First-principles data

RPBE-D3//r2SCAN+rVV10 predicts that (benzene)(1,3-cyclohexadiene)ruthenium adsorbed on hydroxylated monoclinic ZrO2(-111), with 4.5 bridging OH per nm² (adsorbed as the whole molecule, 0.75 per square nanometre) (remark: not checked against measurements) has an adsorption energy (negative if bound) of -0.95 eV. RPBE-D3//r2SCAN+rVV10 gives WCl5 adsorbed on fluorinated monoclinic HfO2(-111), with 18.3 F per nm² (coverage 0.76 per nm², intact) (remark: not checked against measurements; the surface is metastable, as it has a lower form; a bond of the surface opens) an adsorption energy (negative if bound) of -1.07 eV.